DFT results

With r²SCAN+rVV10, we obtain for NaLaBiSb [P4/nmm] an enthalpy of formation of -0.90 eV atom⁻¹. Calculations on GaBr$_{2}$O$_{6}$Cl [P1] with r2SCAN meta-GGA yield an enthalpy of formation of -0.21 eV atom⁻¹. Calculations on InTi$_{3}$B$_{4}$ [P$\bar{6}$m2] with r2SCAN meta-GGA yield an enthalpy of formation of -0.91 eV atom⁻¹. Calculations on AlAu$_{4}$ [P2$_{1}$3] with r2SCAN meta-GGA yield an enthalpy of formation of -0.21 eV atom⁻¹. Calculations on BaF$_{6}$ [Fddd] with r2SCAN meta-GGA yield an enthalpy of formation of -1.73 eV atom⁻¹. Calculations on half-Heusler IrHfAs with r2SCAN meta-GGA yield an enthalpy of formation of -1.00 eV atom⁻¹. Calculations on Li$_{3}$ScB$_{2}$O$_{6}$ [C2] with r2SCAN meta-GGA yield an enthalpy of formation of -2.76 eV atom⁻¹. Calculations on Rb3VO2S2 [Fmm2] with r²SCAN+rVV10 yield an enthalpy of formation of -1.89 eV atom⁻¹. Calculations on CaPtCd [P-62m] with r2SCAN meta-GGA yield an enthalpy of formation of -0.79 eV atom⁻¹. With r2SCAN meta-GGA, we obtain for Sn$_{3}$CoCa [Pm$\bar{3}$m] an enthalpy of formation of -0.01 eV atom⁻¹. With r2SCAN meta-GGA, we obtain for Pt$_{2}$LuSi [Pnma] an enthalpy of formation of -1.24 eV atom⁻¹. With r2SCAN meta-GGA, we obtain for Tc$_{7}$MoZr$_{2}$Sc$_{2}$ [Cm] an enthalpy of formation of -0.32 eV atom⁻¹. With r2SCAN meta-GGA, we obtain for YAu2Si2 [I4/mmm] an enthalpy of formation of -0.59 eV atom⁻¹. With r2SCAN meta-GGA, we obtain for IrLaP [I4$_{1}$md] an enthalpy of formation of -1.32 eV atom⁻¹. With DFT (PBE), we obtain for Nb$_{4}$PN$_{2}$Cl$_{2}$ [R3m] an enthalpy of formation of -1.00 eV atom⁻¹. Calculations on Li8BaAu [Pmmm] with r²SCAN+rVV10 yield an enthalpy of formation of -0.10 eV atom⁻¹. With DFT (PBEsol), we obtain for BeGeF$_{4}$ [Pmn2$_{1}$] an enthalpy of formation of -2.63 eV atom⁻¹. With r2SCAN meta-GGA, we obtain for Li3B7O12 [P-1] an enthalpy of formation of -2.59 eV atom⁻¹. Calculations on In$_{2}$SrP$_{2}$ [R$\bar{3}$m] with r2SCAN meta-GGA yield an enthalpy of formation of -0.78 eV atom⁻¹. With r²SCAN+rVV10, we obtain for YNi2Ge2 [I4/mmm] an enthalpy of formation of -0.73 eV atom⁻¹. With r2SCAN meta-GGA, we obtain for WTaCsO$_{6}$ [P4$_{1}$] an enthalpy of formation of -2.73 eV atom⁻¹. Calculations on SnBa$_{4}$S$_{4}$F$_{4}$ [I$\bar{4}$2m] with DFT (PBEsol) yield an enthalpy of formation of -2.55 eV atom⁻¹. Calculations on Li3VSe4 [P-43m] with r2SCAN meta-GGA yield an enthalpy of formation of -1.11 eV atom⁻¹. Calculations on PtOs$_{2}$ [P$\bar{3}$m1] with r2SCAN meta-GGA yield an enthalpy of formation of 0.01 eV atom⁻¹.